crystal & symmetry & system & functional & remark & result \\
\hline
Ag at the (10-12)[1-210] symmetric tilt grain boundary in hcp Ru & - & substituting for Ru, 2.92 solute atoms per nm² & LAK + Landauer transport & the same calculation in r2SCAN missed its lab check on pure metals' clean boundaries; may not be converged & solute contribution to the specific grain boundary resistance 0.045 fΩ m²; specific resistance (resistance × area) 0.595 fΩ m²; average electron reflection coefficient 50.9 %; Landauer conductance per unit cross-sectional area 0.8557 ×10¹⁵ S/m² \\
F-43m SiGe containing 7.3×10²⁰ cm⁻³ of Ga_Ge defects (3.12% of Ge sites) & - & non-SOC calculation, ordered alloy host at its undoped r2SCAN lattice constants, periodic neutral impurity array & TASK on r²SCAN geometries & not checked against measurements & M$_{rms}$·V$_{cell}$ for dopant scattering of holes (q = 0.57 Å⁻¹, states 0.34 eV from E$_v$) 64 eV Å³ \\
fcc Al Σ25(430)[001] STGB & - & - & DFT-r2SCAN & not checked against measurements & work of separation 1.82 J/m² \\
a-Si$_3$N$_4$ with 4.3 NH$_2$/nm² and 4.3 NH/nm² & - & reaction N-H* + MoO2Cl2 → N-MoO2Cl* + HCl at a full inhibitor layer of benzenethiol (bound by PhSH + NH2* → C6H5S* + NH3; 3.4 per nm²), less one molecule per cell,, 1.16 nm² surface unit cell, gas-phase pressure of 10 Pa & transition-state theory on optB88-vdW//r²SCAN+rVV10 & not checked against measurements; its edge-sharing tetrahedra may be unusually reactive; one patch of a glass that a learned potential made; other bonds change too; the slab has a lower form; with estimated vibrations & base-10 logarithm of the reverse rate coefficient in s⁻¹ at 400 °C 6.1; activation energy from the local Arrhenius slope for gaseous product desorption at 400 °C 0.72 eV; 400 °C desorption rate constant of the gaseous product, as log10(k/s⁻¹) 9.7 \\
amorphous phase of In-Ga-Zn-O with 2:3:1 cation stoichiometry & - & O atom (of a hydroxyl; neighbours Zn at 1.96 Å (which has 4 O), In at 2.20 Å (4 O), In at 2.23 Å (6 O); H at 0.992 Å; 0.99 Å from the defect) at interstitial H (charge -1; as a hydroxyl; nearest metals Zn at 2.5 Å, Ga at 2.6 Å, In at 2.8 Å, In at 2.9 Å and In at 3.0 Å) & r²SCAN ΔSCF & a learned potential made the glass; metals trap two of the electrons, and in HSE06 such forms are almost never as stable as charge +1; includes a lasting rearrangement of the glass; without the cell's charged background, about 0.2 eV higher per unit of positive charge & O 1s XPS binding energy shift vs. the mean over O atoms in the defect-free film 0.36 eV \\
α-quartz GeO2 & P3121 & P on O's site & DD-RSH-CAM & an unsure finite-size correction; the host's gap may be too wide; this method missed its lab check & (3+/5+) level relative to the valence band maximum 3.10 eV; (3+/5+) level's depth below the conduction band minimum 5.56 eV \\
*NH$_3$ → *NH$_2$ + *H on C$_6$H$_6$*-precovered Mo(110), 1.7 C$_6$H$_6$* nm⁻² & - & supercell area of 1.75 nm² & harmonic transition-state theory on rev-vdW-DF2 & this method missed its lab check on clean surfaces' barriers & log₁₀ of the forward rate constant k$_f$ (s⁻¹) at 200 °C 7.0; log₁₀ of the forward rate constant k$_f$ (s⁻¹) at 300 °C 7.9; log₁₀ of the forward rate constant k$_f$ (s⁻¹) at 400 °C 8.6; log10 k$_b$ (s⁻¹ per site, unit coverages) at 300 °C -1.2 \\
bare ruthenium(0001) versus amorphous SiO$_2$, OH coverage 4.1 nm⁻² & - & initial uptake of tris(dimethylamino)silane after the inhibitor aniline (100 Pa; a layer with a one-molecule gap in each cell wherever it stays), precursor pressure at the surface 10 Pa & transition-state theory on r²SCAN+rVV10 (no better than guessing on published processes) & this method missed its lab check on sticking probabilities; first steps on ideal surfaces, not a film's selectivity; one patch of a glass that a learned potential made; the slab has a lower form; this approach missed its lab check on selectivity; uptake on Ru(0001) may be too high & orders of magnitude by which uptake on Ru(0001) is faster than on SiO$_2$ at 150 °C 1.7; orders of magnitude by which uptake on Ru(0001) is faster than on SiO$_2$ at 250 °C 2.8; orders of magnitude by which uptake on Ru(0001) is faster than on SiO$_2$ at 350 °C 3.5 \\
H-terminated Si(110) & - & band of the Si-H stretch of SiH bonded to three Si (2 modes per cell) at the reacting site before the step H* + H* → H2(g) (at two bonded surface atoms (Si-H and Si-H)), 1.3 nm² surface cell & rev-vdW-DF2 & - & mean internuclear distance r of the bonds taking part in the stretch 1.508 Å \\
wurtzite zinc monoxide & - & As-for-O substitution & DD-RSH-CAM & this method missed its lab check on levels & zero-phonon line for hole capture in charge state -1 2.93 eV; Franck–Condon shift for hole capture at charge -1 0.68 eV; mean phonon energy of the q → q + 1 hole-capture transition with q = -1 52 meV; lower bound on the HR factor for hole capture at charge -1 13.0; classical activation barrier to radiationless hole capture at a centre of charge -1 1.86 eV; photoluminescence peak energy for radiative recombination of a valence-band hole with the defect in charge state -1 2.25 eV \\
hydroxylated m-HfO$_2$(001) (7.6 μ-OH per nm²) & - & band of the Hf-Cl stretch of Cl bonded to Hf (2 modes per cell) at the reacting site after the step O-H* + HfCl4 → O-HfCl3* + HCl, 1.1 nm² surface cell & DFT-PBEsol & not checked against measurements; the product may have lower forms; rough, from few k-points & sum of the two in-plane components of the infrared intensity per cell 110 km/mol \\
polar orthorhombic (Pca21) ZrO2 with Cd on 3.12% of the cation sites and compensating vacancies on 1.56% of the O sites & - & stress-free, one quasi-random Zr31CdO63 cell, uniform polarization reversal with the polar and spacer layers swapping roles & DFT-r2SCAN & the same calculation in r2SCAN+rVV10 missed its lab check; real films switch at far lower fields & intrinsic E$_c$ from the steepest slope of the path (forward) 8.6 MV/cm; intrinsic coercive field from the maximum slope of the switching path, backward 7.6 MV/cm \\
gas-phase negative ion formation via e⁻ + SiHFBrI → SiHFI + Br⁻ & - & - & PBE0-D3(BJ)//ωB97X-D3(BJ) & not checked against measurements & reaction threshold energy from thermochemistry at 0 K 0.66 eV \\
the aqueous cleavage of the Ga-As bond of Ga(OH)2(H2O)-AsH2 (a cluster model of GaAs) by HBr & - & 3 further explicit waters, etchant at 1 mol/L, its parts already together, a path on which the metal first binds the new group & r²SCAN-D4/SMD//B3LYP-D4 & this method missed its lab check; in ωB97M-V/SMD it lies below a neighboring minimum, so is no barrier from that side; includes the metal's uptake of water; the metal may hold too few waters & free energy at 25 °C of the third activated complex (cleavage of the Ga-As bond) with the separated reactants taken as zero -10.8 kJ mol⁻¹ \\
bilayer of α-In2Se3-type In2S3 (fourfold side down) on α-In2Se3-type In2S3 (fourfold side up) sliding from AcBbA BcCaB to AcBbA CaAbC stacking & - & stacking written from the bottom layer up, anion sites capitalized & DFT (LDA) & not checked against measurements; a layer's own planes slip at some shifts, so it may keep its form only by symmetry & fixed lattice constant (a = a$_{monolayer}$) 3.824 Å; change in the electrostatic potential discontinuity, top-side minus bottom-side vacuum -18.4 mV; switchable out-of-plane polarization P_2D (half the absolute change in dipole per area) 0.082 pC/m; critical shear stress for interlayer sliding 371 MPa \\
gas-phase reaction SiBr4 → SiBr3 + Br & - & - & a collision-limit estimate on PBE0-D3(BJ) & not checked against measurements & maximum possible log10 k∞ at 200 °C, k∞ in s⁻¹ -21.4; maximum possible log10 k∞ at 300 °C, k∞ in s⁻¹ -14.6; maximum possible log10 k∞ at 400 °C, k∞ in s⁻¹ -9.8 \\
one K atom on suspended single-layer 1H-WS$_2$ with one O substituting for S on the upper side & - & adsorbed from above & r²SCAN+rVV10 & the spin state depends on the k-mesh & Hirshfeld-partitioned spin magnetization on K 0.00 μ_B; total spin magnetic moment 1 μ_B \\
amorphous phase of In-Ga-Zn-O with 2:1:1 cation stoichiometry & - & O atom (bonded to 2 In and 2 Zn; 2.89 Å from the defect) at interstitial H (charge -1; as a hydroxyl; nearest metals Zn at 2.4 Å, Zn at 2.5 Å, In at 2.6 Å, In at 2.8 Å and In at 3.0 Å) & HSE06 on r²SCAN geometries & such values missed their lab check; a learned potential made the glass; metals trap two of the electrons, and in HSE06 such forms are almost never as stable as charge +1 & ¹⁷O QCC (C_Q) -2.83 MHz \\
charge-compensated Y/Ti co-doped polar orthorhombic ZrO$_2$ (Pca2_1) with Y on 12.5% and Ti on 6.25% of cation sites and vacancies on 3.12% of O sites & - & zero external stress, random alloy modelled by one Zr$_{26}$Y$_4$Ti$_2$O$_{62}$ SQS & r²SCAN+rVV10 & not checked against measurements; the polar phase is strongly distorted & computed band gap (counting any defect levels) 3.4 eV \\
gaseous MoCl3(PMe3)⁺ & - & triplet, cation of: trichloro(trimethylphosphine)molybdenum & ωB97X-D3(BJ) & - & r(Mo-Cl) (center to ligand) 2.205 Å; molybdenum–phosphorus distance 2.394 Å; smallest angle subtended at molybdenum by two bonded chlorine atoms 119 degrees; ∠(Cl–Mo–Cl)_max 120 degrees; Cl–Mo–P angle 94 degrees \\
YF$_3$(010) facet & - & top Y atom (originally bonded to 8 F) carrying 1 hfac (the surface has 1 F fewer), 1.66 nm² supercell & r²SCAN+rVV10 & - & q$_{Bader}$(Y) 2.42 e; Σq_Bader over the ligands -0.79 e; outward shift of the Y atom 0.09 Å; shortest bond length between the Y atom and the surface 2.25 Å; CN of Y to the surface (remaining bonds, excluding ligands) 7 \\
a proton bound to O at the head-to-tail 90° domain wall on (101) in tetragonal PbTiO3 & - & charge +1, defect at (0.5, 0.5, 0) of the non-polar parent's cell, one defect per 89 Å² of wall & r²SCAN on r²SCAN+rVV10 geometries & not checked against measurements; the periodic cell distorts the wall's potential step; uncorrected for its images' field, which can attract the wall; a lower bound & overall barrier to wall passage through the defect, lower-barrier direction 0.182 eV; largest overall uphill energy for the domain wall to get past the defect, harder of the two directions 0.212 eV \\
hydroxylated m-ZrO$_2$($\bar{1}$11) with 4.5 × 10¹⁴ bridging OH/cm² & - & MoCl5 adsorbed on a full inhibitor layer of acetic acid (bound by AcOH + OH* → C2H3O2* + H2O; 4.5 per nm²), less one molecule per cell,, 1.33 nm² surface unit cell, gas-phase pressure of 10 Pa & transition-state theory on r²SCAN+rVV10 & not checked against measurements; with estimated vibrations & log10(equilibrium coverage) of the molecularly adsorbed species at 400 °C, as a fraction of sites and with reactions neglected -7.2 \\
amorphous In-Zn oxide (In:Zn = 1:3) & - & O atom (of a hydroxyl; neighbours Zn at 2.05 Å (which has 4 O), Zn at 2.06 Å (4 O), Zn at 2.08 Å (5 O); H at 0.985 Å; 0.98 Å from the defect) at interstitial H (charge +1; as a hydroxyl; nearest metals Zn at 2.5 Å, Zn at 2.5 Å, Zn at 2.6 Å, Zn at 2.6 Å and Zn at 2.6 Å), 1 eV broadening, energy scale calibrated to ZnO's measured peak & LAK with a full core hole on r²SCAN geometries & not checked against measurements; a learned potential made the glass; includes a lasting rearrangement of the glass & O K-edge XAS peak cross-section (1st of 2 peaks) 1.47 Mb; O K-edge XAS intensity at the top of peak 2 of 2 (as a cross section) 0.49 Mb \\